{"formula": "interstitial H near the orthorhombic HfO2(100)/amorphous SiO2 interface", "case": "depth of 0.7 Å in amorphous SiO2 from interface 1, 1 O neighbor(s) in charge state +1, 1 Si neighbor(s) in charge state -1", "xc": "HSE", "remark": "one site in one model; a metastable level; this method missed its lab check", "transition level above valence band of orthorhombic HfO2 (0/-1) [eV]": 0.95, "transition level below conduction band of orthorhombic HfO2 (0/-1) [eV]": 5.08, "transition level above valence band of amorphous SiO2 (0/-1) [eV]": 1.50, "transition level below conduction band of amorphous SiO2 (0/-1) [eV]": 5.98}
{"formula": "Mn solute at the Σ9 (114)[1-10] STGB in fcc Ir", "case": "solute concentration per unit boundary area: 0.8 nm⁻²", "xc": "r²SCAN", "remark": "this method missed its lab check; a lower structure may exist", "segregation energy from its most stable site in bulk Ir (negative if bound) (most stable site) [eV]": -0.34}
{"formula": "the reaction Mo(CH2CHCH2)4* → Mo(CH2CHCH2)3(CH2CHCH)* + H* on Mo(110) precovered with 9.1 NH per nm²", "case": "1.75 nm² cell", "xc": "harmonic transition-state theory on optB88-vdW//rev-vdW-DF2", "remark": "the same calculation in rev-vdW-DF2 missed its lab check on clean surfaces' barriers; the layer has a lower arrangement that the search missed; the layer rearranges into a higher form than its reference, and a lower one may exist; a lower path may have been missed; any barrier to entering the layer is left out; may be too fast, as any rise to the separated fragments isn't counted", "log10 of the reaction probability per collision from the gas (300 °C, if the layer doesn't block it)": 0.0}
{"formula": "non-crystalline In-Zn oxide of metal composition In:Zn = 2:1", "case": "Zn atom (bonded to 4 O; 3.89 Å from the defect) at interstitial H (charge -1; as H on metal; nearest metals In at 1.9 Å, In at 1.9 Å, In at 2.5 Å, In at 3.1 Å and In at 3.4 Å)", "xc": "r²SCAN", "remark": "such values missed their lab check; a learned potential made the glass; the structure isn't a minimum in HSE06; usually not the lowest form at this charge; includes a lasting rearrangement of the glass", "quadrupole coupling C_Q of ⁶⁷Zn [MHz]": -22.8, "field-gradient asymmetry η": 0.23}
{"formula": "rock-salt lead monosulfide", "case": "carbon-on-lead substitution", "xc": "r2SCAN+rVV10", "remark": "this charge state isn't settled", "distance from the C atom to its nearest neighbour, S (charge +2) [Å]": 1.71, "displacement of the C atom from the lattice site (charge +2) [Å]": 1.41}
{"formula": "an O vacancy with added Cl near the interface of orthorhombic Hf0.5Zr0.5O2(100) on amorphous Al2O3", "case": "0.0 Å into the amorphous Al2O3 from interface 1", "xc": "TASK", "remark": "one site in one model; the same calculation in HSE06 missed its lab check", "transition level above valence band of orthorhombic Hf0.5Zr0.5O2 (+2/+1) [eV]": 0.59, "transition level above valence band of orthorhombic Hf0.5Zr0.5O2 (+1/-1) [eV]": 4.84, "transition level above valence band of orthorhombic Hf0.5Zr0.5O2 (-1/-2) [eV]": 5.13}
{"formula": "HfO2 (hafnium(IV) oxide)", "sg": "Pca21", "case": "titanium-on-hafnium substitution, charge -1, spin 1/2, about C1 symmetry, nucleus: Hf with 7 O at 2.05 to 2.29 Å, 3.37 Å from the atom with the most spin", "xc": "HSE", "remark": "the electron may be partly the host's own", "net spin on the atom (in its Voronoi cell) [electrons]": 0.001, "net d spin on the atom (in its PAW sphere) [electrons]": 0.001}
{"formula": "non-crystalline In-Ga oxide of metal composition In:Ga = 2:1", "case": "In atom (bonded to 6 O; 3.78 Å from the defect) at an O vacancy (charge +2; the missing O was bonded to 3 In; nearest metals In at 1.8 Å, In at 2.1 Å, In at 2.5 Å, In at 3.3 Å and Ga at 3.3 Å)", "xc": "r²SCAN", "remark": "such values missed their lab check, which had only other elements; a learned potential made the glass; includes a lasting rearrangement of the glass; the sign means little, as η is near 1", "quadrupole coupling C_Q of ¹¹⁵In [MHz]": -112, "field-gradient asymmetry η": 0.98}
{"formula": "oxidation of the Si–Si bond in the silicon cluster model SiH(SiH3)2-SiH3 by HO2⁻ in aqueous solution", "case": "reactants plus 4 explicit H2O, etchant conc. 1 M, multistep oxidative route", "xc": "ωB97M-V/C-PCM//B3LYP-D4", "remark": "this method missed its lab check", "Gibbs energy of the reactant complex relative to the separated reactants (25 °C) [kJ/mol]": 25.6, "Gibbs energy of the first transition state relative to the separated reactants (Si-O forms, 25 °C) [kJ/mol]": 26.9, "Gibbs energy of the intermediate relative to the separated reactants (with the bond whole, 25 °C) [kJ/mol]": 12.7, "Gibbs energy of the second transition state relative to the separated reactants (Si-O forms, Si-Si breaks, O-O breaks and H transfer, 25 °C) [kJ/mol]": 44.4, "Gibbs energy of the product complex relative to the separated reactants (25 °C) [kJ/mol]": -486.7}
{"formula": "H-terminated Si0.5Ge0.5(100)-(2×1) (one H per dimer atom)", "case": "band of the N-C stretch of CH3 bonded to N (mixed with the C-C stretch of CH3 bonded to C; 3 modes per cell) at the reacting site after the step Si-H* + Hf(NEtMe)4 → Si-Hf(NEtMe)3* + HNEtMe, cell covering 1.2 square nanometres", "xc": "r2SCAN+rVV10", "remark": "one random arrangement of the alloy; the product may have lower forms", "harmonic wavenumber of the band's lowest mode [cm-1]": 982, "harmonic wavenumber of the band's highest mode [cm-1]": 1005}
{"formula": "aqueous Al(OH)F(H2O)-NHAl(OH)2(H2O) + HF2⁻ reaction (Al–N cleavage, AlN cluster model)", "case": "with 3 extra explicit water molecules and 1 M etchant, route where the new group first attaches to the metal", "xc": "r2SCAN-D4/SMD//B3LYP-D4", "remark": "this method missed its lab check; includes the metal's uptake of water; the metal may hold too few waters; forms with a further bridge, which can be much lower, were left out", "Gibbs energy of the reactant complex relative to the separated reactants (25 °C) [kJ/mol]": -31.5, "Gibbs energy of the first transition state relative to the separated reactants (Al-F forms and H transfer, 25 °C) [kJ/mol]": -1.2, "Gibbs energy of the first intermediate relative to the separated reactants (with the bond whole and a new group other than water on the metal, 25 °C) [kJ/mol]": -55.1, "Gibbs energy of the second transition state relative to the separated reactants (Al-F forms, 25 °C) [kJ/mol]": -21.9, "Gibbs energy of the second intermediate relative to the separated reactants (with the bond whole and a new group other than water on the metal, 25 °C) [kJ/mol]": -75.1, "Gibbs energy of the product complex relative to the separated reactants (25 °C) [kJ/mol]": -110.4}
{"formula": "amorphous In-Zn oxide (In:Zn = 1:2)", "case": "Zn atom (bonded to 4 O; 3.99 Å from the defect) at an O vacancy holding two H (charge +2; as one H on metal and a hydroxyl; the missing O was bonded to 1 In and 3 Zn; nearest metals Zn at 1.7 Å, In at 1.9 Å, Zn at 2.2 Å, Zn at 2.7 Å and In at 3.3 Å)", "xc": "HSE06 on r2SCAN geometries", "remark": "such values missed their lab check; a learned potential made the glass", "quadrupole coupling C_Q of ⁶⁷Zn [MHz]": 21.2}